Calculated properties

[r2SCAN+rVV10] monoclinic LaSbN₂ in C2/c: volume per atom = 17.0 A^3/atom
[DFT-PBE] orthorhombic LiHf₂N₃ in Immm: D_calc = 7.50 g/cc, formation energy ΔE_cp relative to the most competing phases = 21 meV atom⁻¹, cohesion energy = 6.46 eV per atom
[DFT-r2SCAN] cubic TiNbRe₂ in Fm3̄m: D_calc = 13.65 g/cc, cohesion energy = 6.99 eV per atom, DOS at the Fermi level = 0.49 per eV per atom
[DFT-r2SCAN] PtHg in P4/mmm: magnetization M = 0.00 μB per atom
[DFT-HSE06] monoclinic Cs₂Be₂O₃ in P2₁/c: calculated lowest direct bandgap = 5.02 eV
[DFT-HSE06] orthorhombic SrCa₃Sb₂O in Imm2: calculated lowest direct bandgap = 1.80 eV
[r2SCAN, for the best-conducting or the mean polarisation] cubic NaAuZn₂ in Fm3̄m: E_pl of the lowest plasmon mode (best-conducting or average polarization) = 9.56 eV
[r2SCAN+rVV10] monoclinic Pb₂SnBr₆ in C2/m: Debye sound velocity = 1.35 km/s, maximum speed of sound in any direction = 2.77 km/s, minimum sound velocity over all directions = 0.76 km/s, polycrystalline acoustic impedance = 14.2 MRayl, amorphous limit of the lattice thermal conductivity at 300 K from the Cahill model = 0.27 W/mK
[DFT-r2SCAN] tetragonal Nb₂MoAl in P4₂/mmc: volume per atom = 16.6 A^3/atom
[r2SCAN+rVV10] Sr2(S2O7)(SO4) in P1: D_calc = 3.25 g/cc, formation energy ΔE_cp relative to the most competing phases = 33 meV atom⁻¹, cohesion energy = 4.92 eV per atom
[DFT-r2SCAN] trigonal CsGeIO₆ in P312: magnetization M = 0.00 μB per atom
[r2SCAN+rVV10] stannite Cu₂ZnSiTe₄: D_calc = 5.80 g/cc, formation energy ΔE_cp relative to the most competing phases = 9 meV atom⁻¹, cohesion energy = 3.30 eV per atom [expt.: density = 5.77 g/cm³ (stannite, 300 K, X-ray)]
[r2SCAN+rVV10] orthorhombic TlNbOF₄ in Pbcm: E_form = -2.97 eV per atom
[PET-OMAD, quasi-harmonic to first order (on a structure that the potential relaxed and DFT didn't)] cubic LiCdBi in F4̄3m: direction-averaged linear CTE at 300 K (MLIP) = 18.6 10⁻⁶/K, Grüneisen γ (300 K, ML potential) = 1.30, lattice thermal expansion coefficient (1/a)(da/dT) at 300 K with an ML potential = 18.6 10⁻⁶/K, MLIP-predicted axial thermal expansion coefficient α_b at 300 K = 18.6 10⁻⁶/K, axial thermal expansivity (1/c)(dc/dT) at 300 K from an ML potential = 18.6 10⁻⁶/K
[r2SCAN+D4] monoclinic Ta₂O₃Cl₄ in C2/m: volume per atom = 22.1 A^3/atom
[DFT-r2SCAN] cubic Ba₂TaNbO₆ in Fm3̄m (remark: the magnetic order is undecided): max. atomic moment = 0.17 μ_B, saturation magnetic polarisation J_s = 0.00 T, abs(P(E_F)) = 0.0 %, lowest energy among non-FM spin configurations, referenced to FM = -1 meV per magnetic atom
[r2SCAN+D4] monoclinic BiI₃ in C2/m: minimum splitting between the top two valence bands near the VBM = 0.05 eV, hole effective mass in the lightest direction = 0.77 m_0, m_h* along the heaviest direction = 30.6 m_0, VB1–VB2 splitting at the VBM = 0.10 eV, electron DOS effective mass m*_DOS (limited) = 1.07 m_0
[r2SCAN+rVV10] rhombohedral TaMoTe₄ in R3m: volume per atom = 26.6 A^3/atom
[optB86b-vdW] LuThO3I in P4/nmm: magnetization M = 0.00 μB per atom
[DD-r2SCANH with spin-orbit coupling] AgCuHgI2Br2 in C2: calculated band-gap energy = 1.93 eV
[DFT-r2SCAN] cubic RhSb₂ in Pa3̄: E_form = -0.36 eV per atom
[r2SCAN+D4 with independent particles and HSE06's gap] POBr9 in P21/m: spread in the absorption edge across light polarizations = 0.12 eV
[DFT-r2SCAN] rhombohedral Cs₃MgGe₂Br₉ in R3m: volume per atom = 35.4 A^3/atom
[DFT-r2SCAN] SrBi2S4 in R-3m (remark: without LO-TO splitting): highest phonon wavenumber at q = 0 (without LO–TO splitting) = 266 cm⁻¹
[r2SCAN with spin-orbit coupling] tetragonal HgZnSe₂ in P4̄m2: overall weight of one spin axis in the CB-edge spin texture with the r2SCAN meta-GGA = 50 %, r2SCAN VBM valley splitting = 0.000 meV
[r2SCAN with independent particles and HSE06's gap, where absorption reaches 1 per μm] LuYS3 in Pnma (remark: by direct transitions alone, 0.63 eV above the indirect gap): optical absorption edge taken at α = 1 μm⁻¹ = 2.15 eV
[DFT-r2SCAN] tetragonal LuPaO₄ in P4/mmm, temperature: 300: four-phonon scattering fraction for heat-carrying modes at 300 K from the Boltzmann transport equation with r2SCAN = 4 %, thermal-conductivity-weighted median phonon mean free path at 300 K from r2SCAN BTE calculations = 8.6 nm
[DFT-r2SCAN] UOBr4 in I4/m, temperature: 600, doping: 20: electron m*_cond at n = 10²⁰ cm⁻³ and 600 K = 15.55 m_0, n-type Fermi surface complexity factor N_v*K* at 10²⁰ cm⁻³ and 600 K = 0.2, doping-optimised n-type power factor along the most favourable axis at 600 K for a 10 fs scattering time = 18.4 μW/(cm K²), inertial (conductivity) effective mass at 600 K with 10²⁰ holes/cm³ = 7.09 m_0, complexity factor N_v*K* at a hole doping level of 10²⁰ cm⁻³ and T = 600 K = 0.5, doping-optimized p-type power factor along the most favorable axis at 600 K for a 10 fs scattering time = 16.9 μW/(cm K²)
[DFT-r2SCAN] B2 TiCo in Pm3̄m: max. atomic moment = 1.40 μ_B, saturation magnetic polarisation J_s = 0.39 T, abs(P(E_F)) = 66 %, lowest energy among non-FM spin configurations, referenced to FM = 83.8 meV per magnetic atom
[DFT-HSE06] trigonal Cs₃Ge₂Br₉ in P3m1: calculated lowest direct bandgap = 1.50 eV
[scattering in proportion to the density of states in r2SCAN with spin-orbit coupling] TlGaAs2 in Pmc21, temperature: 300: S (undoped, T = 300 K, τ⁻¹ ∝ DOS) = -178 μV/K
[DFT-r2SCAN] SrPtP in P63/mmc: rms Fermi velocity = 6.61 10⁵ m/s, ratio of the second-smallest to the smallest plasma frequency = 5.0